Simulation summary

freestanding HfO2 membrane with (101) faces and 5 cation layers, derived from the tetragonal P42/nmc polymorph, -1.5% biaxially strained bare slab, indexed to a 3.6 × 3.6 × 5.2 Å cell by r2SCAN+rVV10 (remark: not checked against measurements; the k-mesh can miss a band edge) -> ionisation energy (mean of both faces) 7.32 eV, electron affinity (mean of both faces) 2.52 eV, calculated band gap (counting any surface states) 4.8 eV